Task: estimate the r2SCAN and r2SCAN+rVV10 result for Ba₂NCl [R3̄m, rhombohedral].
Answer: largest ωLO among the polar modes 421 cm-1

Q: What does r2SCAN+rVV10 and HSE06 give for CePdBi [F-43m]?
A: The largest ωLO among the polar modes is 142 cm-1.

Task: estimate the r2SCAN+U and HSE06 result for delafossite CuCrO₂.
Answer: largest ωLO among the polar modes 771 cm-1

Q: What does r2SCAN and r2SCAN+rVV10 give for BaAgAs [P63/mmc]?
A: The largest ωLO among the polar modes is 184 cm-1.

Q: What does DFT (r2SCAN) give for BiZrTaO₆ [P3̄1c, trigonal]?
A: The largest ωLO among the polar modes is 685 cm-1.

Q: What does DFT (r2SCAN) give for Mg₃MoN₄ [C2/m, monoclinic]?
A: The largest ωLO among the polar modes is 916 cm-1.

Q: What does r2SCAN+U and HSE06 give for Rb₃CrF₇ [P4/mbm, tetragonal]?
A: The largest ωLO among the polar modes is 685 cm-1.

Task: estimate the DFT (r2SCAN) result for Ruddlesden-Popper Ba₂ZrO₄ [I4/mmm, tetragonal].
Answer: largest ωLO among the polar modes 643 cm-1